Computed values

* Er3InN [Pm-3m]: r2SCAN meta-GGA N 2p electron count per atom (filled states) 4.1, occupied N 2p band center relative to the Fermi level -4.23 eV
* Ca2SbAs2 [P4/mbm, tetragonal]: r2SCAN+rVV10 As 4p electron count per atom (filled states) 4.3, occupied As 4p band center relative to the Fermi level -2.02 eV